Calculated properties

formula  space group  theory  result
Ca2MnRh2  Immm  r2SCAN  mean net atomic charge of Ca from Bader analysis 1.32 e; mean net atomic charge of Mn from Bader analysis 0.29 e; mean net atomic charge of Rh from Bader analysis -1.46 e
Sc3Mg2Pd3  P63/mcm  r2SCAN  mean net atomic charge of Sc from Bader analysis 1.39 e; mean net atomic charge of Mg from Bader analysis 1.51 e; mean net atomic charge of Pd from Bader analysis -2.40 e
Li8HfO6  R-3  r2SCAN  mean net atomic charge of Li from Bader analysis 0.88 e; mean net atomic charge of Hf from Bader analysis 2.63 e; mean net atomic charge of O from Bader analysis -1.61 e
Ca5Zn4  C2/m  r2SCAN  mean net atomic charge of Ca from Bader analysis 1.26 e; mean net atomic charge of Zn from Bader analysis -1.58 e
C9H11N3O2S  P-1  r2SCAN+rVV10  mean net atomic charge of C from Bader analysis 0.32 e; mean net atomic charge of H from Bader analysis 0.24 e; mean net atomic charge of O from Bader analysis -1.20 e; mean net atomic charge of N from Bader analysis -1.00 e; mean net atomic charge of S from Bader analysis -0.13 e
La5Cu2Al  I4/mcm  r2SCAN  mean net atomic charge of La from Bader analysis 0.88 e; mean net atomic charge of Cu from Bader analysis -1.36 e; mean net atomic charge of Al from Bader analysis -1.69 e
HfNiCuZn  F-43m  r2SCAN  mean net atomic charge of Hf from Bader analysis 1.57 e; mean net atomic charge of Ni from Bader analysis -0.87 e; mean net atomic charge of Cu from Bader analysis -0.64 e; mean net atomic charge of Zn from Bader analysis -0.06 e
NbV4Ru5  P4/mmm  r2SCAN  mean net atomic charge of Nb from Bader analysis 0.95 e; mean net atomic charge of V from Bader analysis 1.13 e; mean net atomic charge of Ru from Bader analysis -1.09 e
Au4In3Sb3  P3m1  r2SCAN  mean net atomic charge of Au from Bader analysis -0.74 e; mean net atomic charge of In from Bader analysis 0.68 e; mean net atomic charge of Sb from Bader analysis 0.31 e
ZrPt2  Pnma  r2SCAN  mean net atomic charge of Zr from Bader analysis 1.88 e; mean net atomic charge of Pt from Bader analysis -0.94 e
Y2NiGa3  Cm  r2SCAN  mean net atomic charge of Y from Bader analysis 1.61 e; mean net atomic charge of Ni from Bader analysis -0.94 e; mean net atomic charge of Ga from Bader analysis -0.76 e
Y6AuTe3Se2  C2/m  r2SCAN+rVV10  mean net atomic charge of Y from Bader analysis 1.72 e; mean net atomic charge of Au from Bader analysis -2.70 e; mean net atomic charge of Te from Bader analysis -1.48 e; mean net atomic charge of Se from Bader analysis -1.60 e
NdGa6  P4/nbm  r2SCAN  mean net atomic charge of Nd from Bader analysis 1.39 e; mean net atomic charge of Ga from Bader analysis -0.23 e
La3AgSiS7  P63  r2SCAN  mean net atomic charge of Ag from Bader analysis 0.25 e; mean net atomic charge of La from Bader analysis 1.96 e; mean net atomic charge of Si from Bader analysis 2.71 e; mean net atomic charge of S from Bader analysis -1.26 e
Ba2Sr8Ir  C2/m  r2SCAN  mean net atomic charge of Ba from Bader analysis 0.69 e; mean net atomic charge of Sr from Bader analysis 0.18 e; mean net atomic charge of Ir from Bader analysis -2.80 e
SrSb3  C2/m  r2SCAN+rVV10  mean net atomic charge of Sr from Bader analysis 1.41 e; mean net atomic charge of Sb from Bader analysis -0.47 e
Zr5Co2Au  I4/mcm  r2SCAN  mean net atomic charge of Zr from Bader analysis 1.21 e; mean net atomic charge of Co from Bader analysis -1.89 e; mean net atomic charge of Au from Bader analysis -2.25 e
Sc2GaAl3  Fmmm  r2SCAN  mean net atomic charge of Sc from Bader analysis 1.35 e; mean net atomic charge of Ga from Bader analysis -1.90 e; mean net atomic charge of Al from Bader analysis -0.27 e
Ba5BiI5  C2/m  r2SCAN+rVV10  mean net atomic charge of Ba from Bader analysis 1.28 e; mean net atomic charge of Bi from Bader analysis -1.94 e; mean net atomic charge of I from Bader analysis -0.89 e
CsCeTa2O7  P4/mmm  r2SCAN+U  mean net atomic charge of Cs from Bader analysis 0.90 e; mean net atomic charge of Ce from Bader analysis 2.19 e; mean net atomic charge of Ta from Bader analysis 2.98 e; mean net atomic charge of O from Bader analysis -1.29 e
hexagonal Li3Sb  P63/mmc  r2SCAN  mean net atomic charge of Li from Bader analysis 0.86 e; mean net atomic charge of Sb from Bader analysis -2.59 e
Ca2PdO4  Pbam  r2SCAN  mean net atomic charge of Ca from Bader analysis 1.56 e; mean net atomic charge of Pd from Bader analysis 1.43 e; mean net atomic charge of O from Bader analysis -1.14 e
LaRhGa6  P4/mmm  r2SCAN  mean net atomic charge of La from Bader analysis 1.45 e; mean net atomic charge of Rh from Bader analysis -1.05 e; mean net atomic charge of Ga from Bader analysis -0.07 e
MnSb2O6  P321  r2SCAN+U  mean net atomic charge of Mn from Bader analysis 1.61 e; mean net atomic charge of Sb from Bader analysis 3.07 e; mean net atomic charge of O from Bader analysis -1.29 e
FePd6Zn2  P42/mnm  r2SCAN  mean net atomic charge of Fe from Bader analysis 0.83 e; mean net atomic charge of Pd from Bader analysis -0.31 e; mean net atomic charge of Zn from Bader analysis 0.51 e
Rb2PdIBr3  Amm2  r2SCAN+rVV10  mean net atomic charge of Rb from Bader analysis 0.84 e; mean net atomic charge of Pd from Bader analysis 0.37 e; mean net atomic charge of I from Bader analysis -0.40 e; mean net atomic charge of Br from Bader analysis -0.55 e
CsNa2NpO5  Immm  r2SCAN  mean net atomic charge of Cs from Bader analysis 0.86 e; mean net atomic charge of Na from Bader analysis 0.89 e; mean net atomic charge of Np from Bader analysis 2.87 e; mean net atomic charge of O from Bader analysis -1.10 e
Zr3AuZn8  R3m  r2SCAN  mean net atomic charge of Zr from Bader analysis 1.24 e; mean net atomic charge of Au from Bader analysis -0.90 e; mean net atomic charge of Zn from Bader analysis -0.35 e
Nb3VRu2  Cmmm  r2SCAN  mean net atomic charge of Nb from Bader analysis 0.76 e; mean net atomic charge of V from Bader analysis 0.31 e; mean net atomic charge of Ru from Bader analysis -1.30 e
NaTl2NpBr6  P21/c  r2SCAN+U  mean net atomic charge of Na from Bader analysis 0.88 e; mean net atomic charge of Tl from Bader analysis 0.72 e; mean net atomic charge of Np from Bader analysis 1.99 e; mean net atomic charge of Br from Bader analysis -0.72 e
LaW4O12  Im-3m  r2SCAN+U  mean net atomic charge of La from Bader analysis 2.16 e; mean net atomic charge of W from Bader analysis 3.02 e; mean net atomic charge of O from Bader analysis -1.19 e
K2YP2S7  C2  r2SCAN+rVV10  mean net atomic charge of K from Bader analysis 0.85 e; mean net atomic charge of Y from Bader analysis 2.05 e; mean net atomic charge of P from Bader analysis 1.52 e; mean net atomic charge of S from Bader analysis -0.97 e